First-principles data

DFT-PBEsol gives Ti-site Sc in W₆Ti (R-3m, no. 166) (sublattice concentration 1/4) a density of states within about 0.4 eV of the Fermi level of 0.499 states/eV per atom.
MS-PBEl predicts that the (0001) surface of RhCo3 (P63/mmc) (8.1 Å film) (remark: doubtful: it includes the strain energy of another functional's geometry) has a surface energy of 2.03 J/m².
r2SCAN+SOC gives the (100) surface of Hf2TiMoSi2 (P21/m) (13.8 Å film) a work function of 3.20 eV.
DFT-r2SCAN predicts that the (001) Au₄Fe surface (I4/mmm, no. 139) (9.9-Å-thick slab) has a mean distance to the nearest neighbour of 2.786 Å, a distance between the film's outermost nuclei of 7.900 Å and a shortest distance between two atoms of 2.727 Å.
rSCAN predicts that a neutral Si vacancy (site 1 of 4) in PbSi₂C₃ (P3m1, no. 156) (supercell of 36 atoms) has a theoretical gap between filled and empty levels of 0.000 eV.
MACE-MPA-0 (machine-learned potential) predicts that Li2B2SeS3 (C2) has a bulk modulus of 70 GPa.
r2SCAN+D3(BJ) gives a sheet of Janus SnSSe (P3m1) (2 layers) a cleavage energy of 0.31 J/m².
DFT-r2SCAN predicts that the (11-20) ZnAuLaAs₂ surface (P3m1, no. 156) (6.5-Å-thick slab) has an electron affinity of 3.47 eV.